DFT-r2SCAN predicts that TlCs3F4 (R3m) (+2% biaxial strain in the (0001) plane, other dimensions held) has a lowest optical phonon at the zone centre (negative if imaginary) of 35.27 cm⁻¹.
DFT-PBEsol gives CdZnSSe (Cm) (+1% biaxial strain in the (001) plane) a lowest optical phonon at the zone centre (negative if imaginary) of 41.50 cm⁻¹.